Simulation summary

When a Ga atom (bonded to 5 O at 1.87 to 2.01 Å) in amorphous In-Ga-Zn-O (In:Ga:Zn = 1:4:1) (pristine structure from quench run 7) is calculated with LAK on r²SCAN geometries (remark: such values missed their lab check; a learned potential made the glass), the C_Q (e²qQ/h) of ⁷¹Ga is 15.0 MHz.
We ran LAK on r²SCAN geometries on a Ga atom (bonded to 4 O; to 5 O without the defect; 2.09 Å from the defect) at an O vacancy (charge +2; the missing O was bonded to 2 Ga and 2 Zn; nearest metals Ga at 2.1 Å, Zn at 2.2 Å, Zn at 2.3 Å, Ga at 2.4 Å and In at 3.4 Å) in amorphous InGaZnO4 (cooled at 3 K/ps) (remark: such values missed their lab check; a learned potential made the glass) and found that its C_Q (e²qQ/h) of ⁷¹Ga is 23.4 MHz.